Simulation summary

Task: estimate the RPBE result for Cu self-diffusion along the Σ7 (321)[-111] symmetric tilt grain boundary in fcc Cu (remark: the same calculation in r2SCAN missed its lab check).
Answer: activation energy Q for diffusion parallel to [-111], incl. any defect formation 0.77 eV, activation energy Q for diffusion parallel to [1-45], incl. any defect formation 0.77 eV and minimum activation energy over directions, referenced to bulk diffusion -0.92 eV